With binary-encounter-Bethe (BEB) theory on G0W0 levels//ωB97X-D3(BJ), we obtain for gaseous TeBr (name: tellurium monobromide) (remark: this method missed its lab check) a total electron-impact ionization cross section at the peak of 10.1 Å².